Computed values

crystal & symmetry & system & functional & remark & result \\
\hline
amorphous InGaZnO$_{4}$ with a low mass density of 4.75 g cm⁻³ & - & In atom (neighbours O at 1.99, 2.03, 2.07 and 2.15 Å; nearest metal Ga at 2.90 Å; 4.58 Å from the defect) at an O vacancy (charge +1; the missing O was bonded to 1 In, 1 Ga and 1 Zn; nearest metals Zn at 1.9 Å, In at 2.1 Å, Ga at 2.1 Å, Ga at 3.1 Å and Zn at 3.7 Å) & HSE06 on r2SCAN geometries & a learned potential made the glass; this form is never the stable one in HSE06 & s contribution to the local spin moment in the PAW sphere 0.001 electrons; p-projected spin density integrated over the atomic PAW sphere 0.001 electrons; d-orbital spin population in the atom's PAW sphere 0.001 electrons \\
the gas-phase ion-pair formation e⁻ + PbI4 → PbI3⁺ (rearranged) + I⁻ + e⁻ & - & - & B2GP-PLYP-D3(BJ)//ωB97X-D3(BJ) & not checked against measurements & thermodynamic threshold (T = 0 K) 6.39 eV \\
tetragonal NbAs & I4$_{1}$md & - & PBEsol on rescaled r2SCAN geometries & not checked against measurements & bulk ballistic conductance per unit area along [001] at 300 K 0.0222 ×10¹⁵ S/m² \\
the reaction MoO(HCl)(NH2)Cl* → MoO(NH2)Cl* + HCl* on Mo/N-terminated β-Mo2N(001) & - & - & r2SCAN+rVV10//rev-vdW-DF2 & the same calculation in rev-vdW-DF2 missed its lab check & E$_{a}$ from the adsorbed reactant 0.33 eV \\
methylated amorphous SiO$_{2}$ with 2.8 × 10¹⁴ Si-CH$_{3}$/cm² and 1.4 × 10¹⁴ OH/cm² (SiOCH model) & - & Ge2H6 adsorbed, 1.45 nm² supercell & transition-state theory on ωB97M-V//r2SCAN+rVV10 & not checked against measurements; one patch of a glass that a learned potential made; the slab may have a lower form & Arrhenius activation energy for molecular desorption (250 °C) 0.38 eV; log10 k$_{des}$ (k$_{des}$ in s⁻¹) for desorption of the intact molecule at 150 °C 11.2; log10 k$_{des}$ (k$_{des}$ in s⁻¹) for desorption of the intact molecule at 250 °C 12.1; log10 k$_{des}$ (k$_{des}$ in s⁻¹) for desorption of the intact molecule at 350 °C 12.6; log10 k$_{des}$ (k$_{des}$ in s⁻¹) for desorption of the intact molecule at 450 °C 13.0 \\
B at the Ir(111)/Ti(0001) coincidence interface & - & 1.02 nm² of interface per solute atom, supercell with 16:13 surface cells, rotation angle 13.9°, in-plane strains in Ti of 2.7% and 2.7% & RPBE & the same calculation in r2SCAN missed its lab check; an idealized interface, with no sites tried inside the Ti; the interface's composition is only metastable; the conductor would break within itself first & Rice-Wang strengthening energy per solute atom (positive = strengthening, negative = embrittling), solute remaining on the Ir surface 0.07 eV \\
bare (0001) face of ruthenium & - & reaction HfCp2Cl2 → C10H9Cl2Hf* + H* (by C-H scission; HfCp2Cl2 = dichlorobis(cyclopentadienyl)hafnium) at a full inhibitor layer of (dimethylamino)trimethylsilane (bound by SiMe3(NMe2) → SiC5H14N* + ½ H2; 1.9 per nm²), A = 1.57 nm², P = 10 Pa & transition-state theory on r2SCAN+rVV10 & not checked against measurements; an unconfirmed saddle; assumes that the H is carried off; the inhibitors move aside, over an unknown barrier; with estimated vibrations & log10 of the net turnover frequency in s⁻¹ at 150 °C, neglecting competing reactions 3.9; log10 of the net turnover frequency in s⁻¹ at 250 °C, neglecting competing reactions 3.2; log10 of the net turnover frequency in s⁻¹ at 350 °C, neglecting competing reactions 2.5 \\
amorphous In-Zn-O with In:Zn = 2:1 & - & H atom (of a hydroxyl; nearest O at 0.991 and 1.77 Å; its O has In at 2.17 Å (which has 5 O), In at 2.19 Å (6 O)) at interstitial H (charge +1; as a hydroxyl; nearest metals In at 2.4 Å, In at 2.7 Å, In at 2.8 Å, In at 2.9 Å and In at 3.3 Å) & HSE06 on r2SCAN geometries & such values missed their lab check, which had only other elements; a learned potential made the glass & quadrupolar coupling C_Q(²H) 0.221 MHz; η$_{Q}$ 0.10 \\